Relaxed structures from a DFT study of interstitial Ag at the Te core of the Frank partial of interstitial type in CdTe (F-43m)

They can include metastable forms and reference structures, such as a clean host or a free molecule. Learned potentials proposed many of the starting structures, and made any amorphous part.

Carriers that the clean core traps (312 Cd and 312 Te atoms, charge -2, net moment 2 μB), relaxed in r2SCAN:
624
Lattice="24.1519 -24.6526 0.0031 23.9229 24.6526 -0.1369 0 0 18.5481" pbc="T T T"
Cd 41.644 2.273 -0.106
Te 33.539 3.316 -0.065
Cd 28.022 4.232 -0.051
Cd 35.853 5.042 -0.06
Te 19.876 7.148 -0.054
Te 28.047 7.09 -0.085
Cd 22.588 8.013 -0.066
Cd 30.721 8.106 -0.108
Te 22.681 10.869 -0.09
Cd 25.37 11.796 -0.103
Cd 17.393 12.183 -0.071
Te 27.933 -15.612 -0.028
Cd 30.636 -14.775 -0.026
Te 14.694 -12.547 -0.002
Te 30.628 -11.947 -0.03
Te 22.635 -11.825 -0.03
Cd 17.253 -11.26 -0.017
Cd 33.399 -11.341 -0.041
Cd 25.307 -10.849 -0.032
Te 33.351 -8.482 -0.034
Te 17.356 -8.416 -0.019
Cd 12.063 -8.172 0.018
Te 25.336 -8.007 -0.033
Cd 36.131 -7.949 -0.019
Cd 19.928 -7.159 -0.028
Cd 28.041 -7.109 -0.031
Te 12.221 -5.359 0.021
Cd 6.773 -5.092 0.012
Te 36.077 -5.065 0.021
Te 19.956 -4.301 -0.028
Te 28.096 -4.256 -0.029
Cd 30.836 -3.426 -0.021
Cd 22.626 -3.299 -0.031
Te 6.712 -2.28 0.007
Cd 4.061 -1.377 -0.006
Te 30.851 -0.538 0.008
Te 22.607 -0.443 -0.036
Cd 17.043 0.347 -0.034
Cd 33.578 0.352 -0.015
Cd 25.323 0.463 -0.025
Te 3.932 1.44 -0.007
Te 16.997 3.342 -0.002
Te 25.302 3.317 -0.048
Cd 19.71 4.26 -0.035
Te 11.842 8.516 0.029
Cd 14.673 8.744 -0.048
Te 14.62 11.638 -0.039
Cd 11.855 5.71 0.211
Cd 37.729 1.98 1.095
Cd 40.496 -1.374 2.009
Te 43.117 -2.338 2.113
Cd 13.629 -1.014 2.076
Te 8.082 1.574 2.109
Cd 45.486 2.394 2.132
Cd 24.126 23.231 2.148
Te 40.237 -5.801 2.184
Cd 42.99 -5.145 2.168
Te 16.012 -4.699 2.243
Cd 8.044 -1.216 2.239
Te 40.343 1.409 2.209
Cd 5.395 2.41 2.214
Cd 32.128 4.278 2.248
Te 37.396 4.517 2.24
Cd 39.962 5.757 2.153
Te 23.974 7.081 2.249
Te 32.104 7.18 2.211
Cd 26.672 8.019 2.235
Cd 34.562 8.675 2.157
Te 26.736 10.87 2.213
Te 18.635 11.074 2.246
Te 34.691 11.517 2.179
Cd 21.36 11.86 2.228
Cd 29.4 11.895 2.197
Te 21.407 14.702 2.201
Te 29.462 14.747 2.184
Cd 24.096 15.603 2.192
Cd 16.08 16.033 2.218
Cd 32.05 15.962 2.178
Te 24.101 18.436 2.167
Cd 26.755 19.421 2.171
Te 24.191 -23.254 2.277
Te 21.391 -19.442 2.293
Cd 24.02 -18.422 2.288
Te 16.015 -16.079 2.309
Te 31.93 -15.745 2.286
Te 23.967 -15.594 2.29
Cd 18.611 -14.909 2.295
Cd 26.632 -14.636 2.286
Te 34.681 -12.325 2.304
Te 18.657 -12.077 2.296
Cd 13.298 -11.778 2.321
Te 26.634 -11.802 2.288
Cd 21.267 -10.925 2.289
Cd 29.342 -10.941 2.29
Te 37.423 -9.039 2.294
Te 13.442 -8.947 2.345
Te 21.307 -8.079 2.287
Te 29.358 -8.099 2.289
Cd 15.948 -7.548 2.278
Cd 32.111 -7.365 2.286
Cd 23.976 -7.077 2.287
Te 8.231 -5.867 2.301
Cd 10.815 -4.598 2.339
Te 32.132 -4.492 2.297
Te 24.02 -4.228 2.282
Cd 18.549 -3.382 2.291
Cd 26.725 -3.313 2.29
Te 2.836 -2.399 2.319
Te 34.879 -0.885 2.348
Te 18.498 -0.503 2.291
Te 26.74 -0.458 2.291
Cd 29.464 0.437 2.322
Cd 21.189 0.484 2.28
Te 21.155 3.344 2.282
Te 29.431 3.302 2.27
Te 12.828 4.078 2.26
Cd 23.886 4.227 2.273
Cd 15.598 4.557 2.266
Te 5.065 5.224 2.276
Cd 7.737 6.087 2.271
Te 15.819 7.497 2.278
Cd 18.561 8.203 2.26
Cd 10.549 9.497 2.349
Cd 13.341 12.738 2.28
Cd 34.916 -3.827 2.357
Te 10.855 -1.769 2.454
Cd 37.062 0.014 3.995
Te 39.046 -2.048 4.335
Cd 44.389 -1.416 4.444
Cd 25.498 -22.235 4.548
Cd 38.906 -4.836 4.501
Te 3.984 1.447 4.491
Te 44.284 1.392 4.464
Te 41.39 5.07 4.48
Cd 11.859 5.482 4.5
Te 35.963 7.907 4.476
Cd 30.722 8.107 4.529
Cd 38.496 9.259 4.492
Te 22.686 10.87 4.543
Te 30.767 10.979 4.516
Cd 25.374 11.801 4.528
Cd 33.301 12.32 4.499
Te 25.43 14.645 4.507
Te 17.369 15.006 4.537
Cd 28.092 15.645 4.499
Cd 20.113 15.706 4.518
Te 20.128 18.529 4.487
Te 28.103 18.482 4.479
Cd 22.812 19.418 4.489
Te 22.863 22.247 4.467
Te 25.305 -19.408 4.599
Cd 20.08 -18.526 4.617
Cd 27.952 -18.44 4.596
Te 20.009 -15.713 4.616
Te 27.93 -15.615 4.6
Cd 30.632 -14.78 4.596
Cd 22.641 -14.655 4.61
Te 14.703 -12.555 4.632
Te 30.628 -11.95 4.607
Te 22.633 -11.821 4.611
Cd 33.393 -11.317 4.632
Cd 17.253 -11.247 4.607
Cd 25.306 -10.849 4.608
Te 9.508 -9.497 4.639
Te 33.35 -8.466 4.613
Te 17.347 -8.404 4.592
Te 25.336 -8.006 4.607
Cd 36.134 -7.946 4.619
Cd 19.928 -7.17 4.606
Cd 28.042 -7.108 4.609
Cd 6.797 -5.071 4.592
Te 19.966 -4.313 4.593
Te 28.095 -4.255 4.611
Cd 14.683 -3.902 4.619
Cd 30.836 -3.428 4.614
Cd 22.633 -3.3 4.598
Te 6.827 -2.249 4.58
Cd 4.156 -1.368 4.606
Te 30.848 -0.539 4.647
Te 22.619 -0.446 4.59
Cd 17.072 0.43 4.611
Cd 33.574 0.354 4.627
Cd 25.332 0.464 4.607
Cd 41.632 2.27 4.564
Cd 9.022 2.376 4.649
Te 25.307 3.317 4.593
Te 33.539 3.318 4.571
Te 16.965 3.377 4.591
Cd 28.025 4.233 4.587
Cd 19.7 4.261 4.594
Cd 35.849 5.054 4.577
Te 9.014 5.186 4.596
Te 19.875 7.148 4.577
Te 28.048 7.09 4.555
Cd 22.589 8.013 4.562
Te 11.832 8.357 4.598
Cd 14.642 8.724 4.605
Te 14.598 11.615 4.597
Cd 17.373 12.166 4.559
Cd 12.042 -8.14 4.657
Te 12.156 -5.318 4.713
Te 36.08 -5.062 4.661
Te 14.566 -1.056 4.662
Cd 11.472 -1.03 5.082
Te 11.723 1.775 5.217
Cd 37.708 1.989 5.661
Cd 40.483 -1.376 6.654
Te 40.227 -5.808 6.82
Cd 42.978 -5.151 6.807
Te 43.102 -2.343 6.759
Cd 45.567 2.385 6.761
Cd 39.949 5.76 6.791
Te 32.104 7.179 6.848
Cd 34.562 8.674 6.799
Te 26.726 10.865 6.85
Te 34.692 11.515 6.817
Cd 29.39 11.882 6.835
Te 21.424 14.725 6.836
Te 29.44 14.731 6.823
Cd 24.116 15.616 6.826
Cd 32.021 15.945 6.817
Te 24.129 18.448 6.801
Cd 26.788 19.433 6.8
Cd 24.157 23.248 6.765
Te 24.284 -23.233 6.9
Te 21.401 -19.452 6.928
Te 29.217 -19.392 6.923
Cd 24.025 -18.426 6.917
Te 16.01 -16.077 6.949
Te 31.921 -15.729 6.922
Te 23.974 -15.598 6.925
Cd 18.603 -14.898 6.93
Cd 26.641 -14.644 6.924
Te 34.685 -12.402 6.925
Te 18.647 -12.065 6.93
Cd 13.3 -11.785 6.947
Te 26.635 -11.808 6.925
Cd 21.261 -10.924 6.929
Cd 29.34 -10.942 6.925
Te 37.414 -9.051 6.931
Te 21.302 -8.076 6.927
Te 29.363 -8.099 6.926
Cd 15.97 -7.604 6.93
Cd 32.112 -7.347 6.93
Cd 23.972 -7.074 6.924
Te 8.134 -5.892 6.944
Te 16.087 -4.76 6.91
Te 32.141 -4.477 6.935
Te 24.011 -4.224 6.923
Cd 18.59 -3.37 6.911
Cd 26.718 -3.313 6.929
Te 2.872 -2.383 6.913
Te 18.533 -0.499 6.907
Te 26.733 -0.458 6.933
Cd 21.212 0.486 6.906
Te 7.63 1.413 6.863
Te 40.294 1.405 6.853
Cd 5.041 2.449 6.894
Te 21.149 3.346 6.913
Te 29.432 3.301 6.908
Cd 23.878 4.23 6.907
Cd 32.13 4.277 6.886
Te 37.39 4.503 6.871
Cd 7.76 6.115 6.918
Te 23.964 7.083 6.886
Te 15.899 7.565 6.914
Cd 26.663 8.015 6.871
Cd 18.627 8.268 6.898
Cd 10.567 9.387 6.92
Te 18.665 11.125 6.88
Cd 21.392 11.888 6.862
Cd 13.332 12.728 6.92
Cd 16.072 16.024 6.854
Te 13.444 -8.955 6.962
Cd 10.671 -4.588 7.025
Cd 34.925 -3.808 6.994
Cd 8.076 -1.376 6.961
Te 34.909 -0.864 6.983
Cd 29.458 0.435 6.961
Cd 15.811 4.58 6.959
Te 13.008 4.828 7.039
Te 10.729 -1.866 7.572
Te 11.907 1.86 7.976
Cd 37.065 0.031 8.679
Te 14.563 -0.956 8.82
Cd 9.274 2.424 8.886
Te 39.039 -2.053 8.98
Cd 38.905 -4.841 9.142
Cd 44.409 -1.417 9.071
Te 44.296 1.392 9.068
Te 41.393 5.071 9.109
Te 35.967 7.899 9.114
Cd 38.492 9.267 9.132
Cd 33.3 12.322 9.135
Te 25.421 14.64 9.149
Cd 28.082 15.636 9.144
Te 20.136 18.536 9.12
Te 28.08 18.47 9.131
Cd 22.821 19.425 9.114
Te 22.888 22.254 9.083
Te 25.297 -19.398 9.243
Cd 20.082 -18.524 9.245
Cd 27.946 -18.436 9.244
Te 20.009 -15.711 9.245
Te 27.933 -15.612 9.246
Cd 30.636 -14.775 9.249
Cd 22.642 -14.659 9.242
Te 30.628 -11.947 9.244
Te 22.635 -11.825 9.244
Cd 33.399 -11.341 9.233
Cd 25.307 -10.849 9.242
Te 33.351 -8.482 9.24
Te 25.336 -8.007 9.241
Cd 19.928 -7.159 9.246
Cd 28.041 -7.109 9.243
Te 19.956 -4.301 9.246
Te 28.096 -4.256 9.245
Cd 14.674 -3.783 9.161
Cd 22.626 -3.299 9.243
Te 22.607 -0.443 9.238
Cd 17.043 0.347 9.24
Cd 25.323 0.463 9.249
Cd 41.644 2.273 9.168
Te 25.302 3.317 9.226
Te 33.539 3.316 9.209
Cd 28.022 4.232 9.223
Cd 19.709 4.26 9.239
Cd 35.853 5.042 9.214
Te 9.052 5.206 9.229
Te 19.876 7.147 9.22
Te 28.047 7.09 9.189
Cd 22.588 8.013 9.208
Cd 30.72 8.106 9.166
Cd 14.672 8.744 9.226
Te 22.681 10.869 9.185
Te 30.767 10.978 9.152
Te 14.62 11.638 9.235
Cd 25.37 11.796 9.171
Cd 17.393 12.183 9.203
Te 17.379 15.021 9.174
Cd 20.124 15.715 9.155
Cd 25.458 -22.223 9.264
Te 14.694 -12.547 9.272
Cd 17.252 -11.26 9.257
Te 9.512 -9.498 9.267
Te 17.356 -8.416 9.255
Cd 12.063 -8.172 9.292
Cd 36.131 -7.949 9.255
Te 12.221 -5.359 9.295
Cd 6.773 -5.093 9.286
Te 36.077 -5.065 9.295
Cd 30.836 -3.426 9.253
Te 6.712 -2.28 9.281
Cd 4.061 -1.377 9.268
Te 30.851 -0.538 9.282
Cd 33.578 0.352 9.259
Te 3.932 1.44 9.267
Te 16.997 3.342 9.272
Te 11.842 8.516 9.303
Cd 11.854 5.709 9.485
Cd 37.729 1.98 10.369
Cd 40.496 -1.374 11.283
Cd 13.629 -1.014 11.35
Cd 42.99 -5.145 11.442
Te 43.117 -2.338 11.387
Te 8.082 1.574 11.383
Cd 45.486 2.394 11.406
Cd 39.962 5.758 11.427
Cd 34.562 8.675 11.431
Te 24.101 18.436 11.441
Cd 26.755 19.421 11.445
Cd 24.126 23.231 11.422
Te 40.237 -5.801 11.458
Te 16.012 -4.7 11.517
Cd 8.044 -1.216 11.513
Te 40.343 1.409 11.483
Cd 5.394 2.41 11.488
Te 29.431 3.302 11.544
Te 12.828 4.078 11.534
Cd 23.886 4.227 11.547
Cd 32.128 4.278 11.523
Te 37.396 4.517 11.514
Cd 15.598 4.557 11.54
Te 5.065 5.224 11.55
Cd 7.737 6.087 11.546
Te 23.974 7.081 11.523
Te 32.104 7.18 11.485
Cd 26.672 8.019 11.509
Cd 18.561 8.203 11.534
Te 26.736 10.87 11.487
Te 18.635 11.074 11.52
Te 34.691 11.517 11.453
Cd 21.36 11.86 11.502
Cd 29.4 11.895 11.471
Te 21.407 14.702 11.475
Te 29.462 14.747 11.458
Cd 24.096 15.603 11.466
Cd 16.08 16.033 11.492
Cd 32.05 15.962 11.452
Te 24.191 -23.254 11.551
Te 21.391 -19.442 11.567
Cd 24.02 -18.422 11.563
Te 16.015 -16.079 11.583
Te 31.93 -15.745 11.56
Te 23.967 -15.594 11.564
Cd 18.611 -14.909 11.569
Cd 26.632 -14.636 11.56
Te 34.681 -12.325 11.579
Te 18.657 -12.077 11.57
Cd 13.298 -11.778 11.595
Te 26.634 -11.802 11.562
Cd 21.267 -10.925 11.563
Cd 29.342 -10.941 11.564
Te 37.423 -9.039 11.568
Te 13.442 -8.947 11.619
Te 21.307 -8.079 11.561
Te 29.358 -8.099 11.563
Cd 15.948 -7.548 11.552
Cd 32.111 -7.365 11.56
Cd 23.976 -7.077 11.561
Te 8.23 -5.867 11.575
Cd 10.815 -4.598 11.613
Te 32.132 -4.492 11.571
Te 24.02 -4.228 11.556
Cd 34.916 -3.827 11.631
Cd 18.549 -3.382 11.565
Cd 26.725 -3.313 11.564
Te 2.836 -2.399 11.593
Te 34.879 -0.885 11.622
Te 18.498 -0.503 11.566
Te 26.74 -0.458 11.566
Cd 29.464 0.437 11.596
Cd 21.189 0.484 11.554
Te 21.155 3.344 11.556
Te 15.819 7.496 11.552
Cd 10.549 9.497 11.623
Cd 13.341 12.738 11.554
Te 10.855 -1.769 11.726
Cd 37.062 0.014 13.269
Te 39.046 -2.048 13.609
Cd 44.389 -1.416 13.718
Te 44.284 1.392 13.738
Te 22.863 22.247 13.741
Cd 25.498 -22.235 13.822
Cd 38.906 -4.836 13.775
Te 3.984 1.447 13.765
Cd 41.632 2.271 13.838
Te 33.539 3.318 13.845
Te 41.39 5.07 13.754
Cd 11.859 5.481 13.775
Te 28.048 7.09 13.829
Te 35.963 7.907 13.751
Cd 22.589 8.013 13.836
Cd 30.722 8.107 13.803
Cd 38.496 9.259 13.766
Te 22.685 10.87 13.817
Te 30.767 10.979 13.79
Cd 25.374 11.801 13.802
Cd 17.373 12.166 13.833
Cd 33.301 12.32 13.774
Te 25.43 14.645 13.781
Te 17.369 15.006 13.811
Cd 28.092 15.645 13.773
Cd 20.113 15.706 13.792
Te 20.128 18.529 13.761
Te 28.103 18.482 13.753
Cd 22.812 19.418 13.763
Te 25.305 -19.408 13.873
Cd 20.08 -18.526 13.891
Cd 27.952 -18.44 13.87
Te 20.009 -15.713 13.89
Te 27.93 -15.615 13.874
Cd 30.632 -14.78 13.87
Cd 22.641 -14.655 13.884
Te 14.703 -12.555 13.906
Te 30.628 -11.95 13.881
Te 22.633 -11.821 13.885
Cd 33.393 -11.317 13.906
Cd 17.253 -11.247 13.881
Cd 25.306 -10.849 13.882
Te 9.508 -9.497 13.913
Te 33.35 -8.466 13.887
Te 17.347 -8.404 13.866
Cd 12.042 -8.14 13.931
Te 25.336 -8.006 13.881
Cd 36.134 -7.946 13.893
Cd 19.928 -7.17 13.88
Cd 28.042 -7.108 13.883
Cd 6.797 -5.071 13.866
Te 36.08 -5.062 13.935
Te 19.966 -4.313 13.867
Te 28.095 -4.255 13.885
Cd 14.683 -3.902 13.893
Cd 30.836 -3.428 13.888
Cd 22.633 -3.3 13.872
Te 6.827 -2.249 13.854
Cd 4.156 -1.368 13.88
Te 14.567 -1.056 13.935
Te 30.848 -0.539 13.921
Te 22.619 -0.446 13.865
Cd 17.072 0.431 13.885
Cd 33.574 0.354 13.901
Cd 25.332 0.464 13.881
Cd 9.022 2.375 13.922
Te 25.307 3.317 13.867
Te 16.965 3.377 13.865
Cd 28.025 4.233 13.861
Cd 19.7 4.261 13.868
Cd 35.849 5.054 13.851
Te 9.014 5.186 13.87
Te 19.875 7.148 13.851
Te 11.832 8.357 13.872
Cd 14.642 8.724 13.879
Te 14.598 11.615 13.871
Te 12.156 -5.318 13.988
Cd 11.471 -1.031 14.355
Te 11.723 1.773 14.49
Cd 37.708 1.989 14.935
Cd 40.483 -1.376 15.928
Te 43.102 -2.343 16.033
Cd 45.567 2.385 16.035
Cd 24.157 23.248 16.039
Te 40.227 -5.808 16.094
Cd 42.978 -5.151 16.081
Te 7.63 1.413 16.137
Te 40.294 1.405 16.127
Te 37.39 4.503 16.145
Cd 39.949 5.76 16.065
Te 32.104 7.179 16.122
Cd 26.663 8.015 16.145
Cd 34.562 8.674 16.073
Te 26.726 10.865 16.124
Te 34.692 11.515 16.091
Cd 21.392 11.888 16.136
Cd 29.39 11.882 16.109
Te 21.424 14.725 16.11
Te 29.44 14.731 16.097
Cd 24.116 15.616 16.1
Cd 32.021 15.945 16.091
Cd 16.072 16.024 16.128
Te 24.129 18.448 16.076
Cd 26.788 19.433 16.074
Te 24.284 -23.233 16.174
Te 21.401 -19.452 16.202
Te 29.217 -19.392 16.197
Cd 24.025 -18.426 16.191
Te 16.01 -16.077 16.223
Te 31.921 -15.729 16.196
Te 23.974 -15.598 16.199
Cd 18.603 -14.898 16.204
Cd 26.641 -14.644 16.198
Te 34.685 -12.402 16.199
Te 18.647 -12.065 16.204
Cd 13.3 -11.784 16.221
Te 26.635 -11.808 16.199
Cd 21.261 -10.924 16.203
Cd 29.34 -10.942 16.199
Te 37.414 -9.051 16.205
Te 13.444 -8.955 16.236
Te 21.302 -8.076 16.201
Te 29.363 -8.099 16.2
Cd 15.97 -7.604 16.204
Cd 32.112 -7.347 16.204
Cd 23.971 -7.074 16.198
Te 8.134 -5.891 16.219
Te 16.087 -4.76 16.185
Te 32.141 -4.477 16.209
Te 24.011 -4.224 16.197
Cd 18.59 -3.37 16.185
Cd 26.718 -3.313 16.203
Te 2.872 -2.383 16.187
Cd 8.076 -1.376 16.236
Te 18.533 -0.499 16.181
Te 26.733 -0.458 16.207
Cd 29.458 0.435 16.235
Cd 21.212 0.486 16.18
Cd 5.041 2.449 16.168
Te 21.149 3.346 16.187
Te 29.432 3.301 16.182
Cd 23.878 4.23 16.181
Cd 32.13 4.277 16.16
Cd 15.811 4.58 16.234
Cd 7.76 6.114 16.193
Te 23.964 7.083 16.16
Te 15.899 7.565 16.188
Cd 18.627 8.268 16.172
Cd 10.567 9.387 16.194
Te 18.665 11.125 16.154
Cd 13.332 12.728 16.194
Cd 10.671 -4.588 16.299
Cd 34.925 -3.808 16.268
Te 34.909 -0.864 16.257
Te 13.008 4.828 16.314
Te 10.729 -1.865 16.845
Te 11.907 1.86 17.249
Cd 37.066 0.032 17.953
Te 14.562 -0.955 18.094
Cd 9.274 2.424 18.16
Te 39.039 -2.052 18.254
Cd 44.409 -1.417 18.345
Te 44.296 1.392 18.342
Cd 38.905 -4.841 18.416
Cd 14.674 -3.783 18.435
Te 41.393 5.071 18.383
Te 35.967 7.899 18.388
Cd 38.492 9.267 18.406
Te 30.767 10.978 18.427
Cd 33.3 12.322 18.409
Te 25.421 14.64 18.423
Te 17.379 15.021 18.449
Cd 28.082 15.636 18.418
Cd 20.124 15.715 18.429
Te 20.136 18.536 18.394
Te 28.08 18.47 18.405
Cd 22.821 19.425 18.388
Te 22.888 22.254 18.357
Cd 25.458 -22.223 18.538
Te 25.297 -19.399 18.517
Cd 20.082 -18.524 18.519
Cd 27.946 -18.436 18.518
Te 20.008 -15.711 18.519
Cd 22.642 -14.659 18.516
Te 9.512 -9.498 18.541
Te 9.052 5.207 18.503
